- Si solute at the Σ19(116)[1-10] symmetric tilt GB in bcc W, substitutional at W site, 3.23 solute atoms/nm²: r²SCAN + Landauer transport (remark: this method missed its lab check on pure metals' clean boundaries; the functionals differ widely on the added resistance; may not be converged) specific resistance added to the clean boundary's 0.11 fΩ m², specific resistance 1.41 fΩ m², mean electron reflection probability 55.2 %, Landauer conductance per area 0.3927 ×10¹⁵ S/m²
- loss of one H atom from adsorbed H$_{2}$O$_{2}$ to the Pt(111) surface, leaving OOH* and H*: optB88-vdW//rev-vdW-DF2 (remark: not checked against measurements) reaction energy (each species adsorbed separately) 0.22 eV
- single O atom adsorbed on Ru(0001) with 1.3 preadsorbed hexafluoroacetylacetonate ligands per nm², 1.59 nm² cell, hfac: hexafluoroacetylacetonate: rev-vdW-DF2 (remark: this method missed its lab check on clean surfaces) formation energy (against H2O(g) and H2(g)) -0.71 eV
- h-BN (P63/mmc), vacancy of B, net spin 1 μB at charge -2 and 0 μB at charge -3, in a metastable form at charge -3: DD-r²SCAN (remark: an unsure charge correction) mass-weighted displacement ΔQ between the charge states (-2/-3) 1.94 amu^½ Å, largest displacement of an atom between the charge states (-2/-3) 0.32 Å